First-principles data

monoclinic ZrO2 (space group P21/c), Ge on Zr's site next to Ta on Zr's site, charge 0, spin 1/2, about C1 symmetry, nucleus: O with 3 Zr at 2.09 to 2.18 Å, 2.54 Å from the atom with the most spin / r2SCAN on HSE06 geometries (remark: this charge is never the stable one) / ¹⁷O quadrupole coupling constant -1.29 MHz / spin density integrated over the atom's Voronoi cell 0.046 electrons
hafnon (HfSiO4), F_{O}-Si_{Hf}, charge 0, spin 1/2, about C1 symmetry, nucleus: O with 2 Si at 1.66 to 1.70 Å and 1 Hf at 2.30 Å, 1.7 Å from the atom with the most spin / r2SCAN on HSE06 geometries / ¹⁷O quadrupole coupling constant -4.81 MHz / spin density integrated over the atom's Voronoi cell 0.041 electrons
bixbyite In2O3, Al_{In}-Mg_{In}, charge 0, spin 1/2, on the In site with 6 O at a mean 2.18 Å and the In site with 6 O at a mean 2.19 Å, about C1 symmetry, nucleus: O with 1 Al at 1.93 Å, 2 In at 2.25 to 2.26 Å and 1 Mg at 2.28 Å, 2.54 Å from the atom with the most spin / r2SCAN on HSE06 geometries (remark: a lower, rearranged state exists) / ¹⁷O quadrupole coupling constant -3.94 MHz / spin density integrated over the atom's Voronoi cell 0.175 electrons
β-Ga2O3 (space group C2/m), S on O's site, charge +3, spin 1/2, on the O site with 3 Ga at a mean 1.91 Å, about C1 symmetry, nucleus: O with 1 S at 1.58 Å and 1 Ga at 2.02 Å, 1.58 Å from the atom with the most spin / r2SCAN on HSE06 geometries (remark: this charge is never the stable one) / ¹⁷O quadrupole coupling constant -9.28 MHz / spin density integrated over the atom's Voronoi cell 0.166 electrons
rutile TiO2, point defect Rh_{Ti}, charge +2, spin 3/2, about C2 symmetry, nucleus: O with 3 Ti at 1.94 to 1.99 Å, 3.44 Å from the atom with the most spin, mean of 2 alike / HSE06 (remark: the ground state is unsure; the sign means little, as η is near 1) / ¹⁷O quadrupole coupling constant -1.41 MHz / asymmetry of the EFG tensor 0.99
HfO2 (space group Pca21), Sr on Hf's site next to Sr on Hf's site, charge 0, spin 1, about C1 symmetry, nucleus: O with 3 Hf at 2.12 to 2.22 Å and 1 O at 2.23 Å, 5.15 Å from the atom with the most spin / r2SCAN on HSE06 geometries (remark: the electron may be partly the host's own) / ¹⁷O quadrupole coupling constant -5.67 MHz / spin density integrated over the atom's Voronoi cell 0.437 electrons
tetragonal SrTiO3 (space group I4/mcm), Mo on Ti's site, charge +1, spin 1/2, about C1 symmetry, nucleus: O with 1 Ti at 1.91 Å, 1 Mo at 2.02 Å and 2 Sr at 2.71 to 2.74 Å, 2.02 Å from the atom with the most spin / r2SCAN on HSE06 geometries (remark: some of the distortion may be the host's own) / ¹⁷O quadrupole coupling constant -1.50 MHz / spin density integrated over the atom's Voronoi cell 0.032 electrons
α-Al2O3, La_{Al}-Cu_{i}, charge +3, spin 1, about C1 symmetry, nucleus: O with 1 Cu at 1.87 Å, 3 Al at 1.89 to 2.11 Å and 1 La at 2.53 Å, 1.87 Å from the atom with the most spin / r2SCAN on HSE06 geometries / ¹⁷O quadrupole coupling constant -3.81 MHz / spin density integrated over the atom's Voronoi cell 0.191 electrons